Calculated properties

Compound & Symmetry & Case & Functional & Remark & Result \\
\hline
alpha-Al2O3 & R-3c, #167 & C_Al–Mg_Al complex, charge +3, spin 3/2, about C1 symmetry, nucleus: C with 3 O at 1.28 to 1.31 Å, part of the defect, 2.8 Å from the atom with the most spin & PBEsol on HSE06 geometries & the ground state is unsure & ¹³C Fermi contact term a -0.23 MHz; b(¹³C) (where A∥ = a + 2b) 0.51 MHz; local spin population from Voronoi analysis 0.006 electrons \\
reaction Ru(C6H6)(tmm)* → Ru(C6H6)* + tmm* on Ru(0001) precovered with 10.1 H per nm² & - & 1.59 nm² cell, tmm: trimethylenemethane & optB88-vdW//rev-vdW-DF2 & the same calculation in rev-vdW-DF2 missed its lab check on clean surfaces' barriers; the barrier may be too high, as the path starts above the reactants' lowest state; the search may have missed a lower arrangement of the layer; the path may rise further; any barrier to entering the layer is left out; only an estimate, as no saddle converged & E_a,app (from the gas-phase reactant) -0.69 eV \\